Simulation summary

r2SCAN ΔSCF on r2SCAN+rVV10 geometries run on bare RuAl (110) substrate, surface Ru atom (bonded to 6 Al and 4 Ru, and to O of the adsorbate; 0.1 Å above the adsorbate-free surface's top heavy atom) beside intact adsorbed SiMe3(OMe), coverage 1.00 × 10¹⁴ cm⁻² (remark: its lab check passed, but had no case like this; at best metastable, as a reacted form is lower) finished: ΔBE(Ru 3d5/2) vs. the substrate peak = 0.08 eV, Ru 3d5/2 XPS shift due to initial-state effects, measured from the substrate's own peak = 0.22 eV, core-hole screening contribution to the Ru 3d5/2 BE shift relative to the substrate signal = -0.14 eV